First-principles data

According to RPBE, Sn at the Σ9 symmetric tilt grain boundary with [1-10] tilt axis and (114) habit plane in fcc Rh (one solute atom per 1.23 nm²) (remark: only its sign in r2SCAN was checked against measurements; the fracture surfaces are metastable) has a change in ideal work of separation per segregant atom, Rice-Wang thermodynamic model, segregant remaining at its as-fractured site (negative if embrittling) of -0.23 eV.
At the r2SCAN level, Ga at the Mo/β-Si3N4 coincidence phase boundary, (110) plane of Mo against (0001) plane of β-Si3N4 (one solute atom per 1.05 nm², matched at 15:2 surface cells, rotated by 19.5°, Si3N4 strained by 3.6% and 1.5%) (remark: this method missed its lab check; an idealized interface, with no sites tried inside the Si3N4; the fracture surfaces are metastable; may not be fully relaxed) shows a change in Griffith work of interfacial separation per solute atom (Rice-Wang, negative if embrittling), solute on the molybdenum fracture surface of -0.70 eV and a change in work of separation per unit area (solute on the Mo fracture surface) of -0.11 J m⁻².
According to RPBE, Cl_Si substitution at the coincidence-site-lattice interface between tetragonal MoSi2(110) and bcc Ta(110) (one solute atom per 1.06 nm², matched at 3:7 surface cells, rotated by 24.7°, Ta strained by 1.4% and -3.1%) (remark: the same calculation in r2SCAN missed its lab check; an idealized interface, with no sites tried inside the Ta; the conductor would break within itself first) has a change in Griffith work of interfacial separation per solute atom (Rice-Wang, negative if embrittling), solute on the MoSi2 fracture surface of -3.59 eV.
According to RPBE, Pt at the Mo(110)/TiN(001) coincidence interface (one solute atom per 0.84 nm², matched at 12:10 surface cells, rotated by 26.2°, TiN strained by -1.9% and -4.1%) (remark: the same calculation in r2SCAN missed its lab check; an idealized interface, with no sites tried inside the TiN; the fracture surfaces are metastable) has a change in Griffith work of interfacial separation per solute atom (Rice-Wang, negative if embrittling), solute on the TiN fracture surface of 2.16 eV.